In2PAs (P-4m2) by PBE+rVV10L (remark: doubtful) => shear modulus (Hill average) 23.61 GPa, Young's modulus (Hill average) 62.11 GPa, elastic constant C11 90.00 GPa, elastic constant C12 35.20 GPa, elastic constant C13 44.18 GPa, elastic constant C33 77.04 GPa
Sc2S2Se (P-3m1) by PBE+D3(BJ) => shear modulus (Hill average) 4.90 GPa, Young's modulus (Hill average) 13.90 GPa, elastic constant C11 52.63 GPa, elastic constant C12 29.04 GPa, elastic constant C13 14.14 GPa